Simulation summary

Within PET-MAD-S 1.6 (machine-learned potential), chalcopyrite SnZnN2 (+0.5% (001) biaxial strain) is found to have an E_strained − E_unstrained of 0.338 meV per atom and an average in-plane stress (tensile positive) of 0.798 GPa.
MoZrC2 (space group R3m) was studied in mBEEF, where its average volume per atom equals 11.5 A^3/atom.
Within revTPSS, SrYPt2Zn2 (space group P-3m1) is found to have an average volume per atom of 21.1 A^3/atom.
Within DFT (PBEsol), MnPbF6 (space group R-3) is found to have a D_calc of 5.109 g/cm3, a mean NN distance of 1.891 Å, an a of 5.373 Å, a lattice constant c of 14.67 Å and an average Mn-site bond length (6 nearest neighbors) of 1.811 Å.
Within rVV10, TiSe2Br2 (space group C2/m) is found to have an average volume per atom of 25.8 A^3/atom.
Within HSE06 hybrid DFT, Cd5Hg2S6Se (space group Imm2) (+2% uniaxial strain along [100]) is found to have a lowest optical phonon frequency at Γ (imaginary shown as negative) of 25.00 1/cm.
Within DFT (PBEsol), Ti3Mo (space group Immm) is found to have a Poisson's ratio from the Hill-averaged bulk and shear moduli of 0.331, a polycrystalline longitudinal elastic wave velocity vl of 5.795 km/s, a speed of sound (shear waves, polycrystal) of 2.911 km/s and a θD^el of 385.2 K. In the lab, Ti0.75Mo0.25 (alloy, bcc (β), Im-3m) shows a Debye temperature of 320 K (calorimetric, low-temperature specific heat).
Within HSE06 hybrid DFT, Zn2AuCaSi (space group I4mm) is found to have an average volume per atom of 19.1 A^3/atom.
PN2F5 (space group P1) (under 3 GPa) was studied in SevenNet-l3i5+D3(BJ) (machine-learned potential) (remark: doubtful: it relaxed to a cell whose proportions differ from the given one's by over 8%; without LO-TO splitting), where its highest phonon wavenumber at q = 0 (without LO–TO splitting) equals 2315 1/cm.
Y2Rh6BC (space group Fm-3m) was studied in DFT (PBEsol), where its average volume per atom equals 14.2 A^3/atom.
Pb4S2SeTe (space group P4mm) (+4.5% uniaxial strain along [100], other dimensions held) was studied in r2SCAN meta-GGA, where its E_strained − E_unstrained equals 14.30 meV per atom and its uniaxial stress σ (positive in tension) equals 3.261 GPa.
Within HSE06 hybrid DFT, Bi4SnAl2Zn (space group I-42m) is found to have a calculated E_gap of 0.00 eV.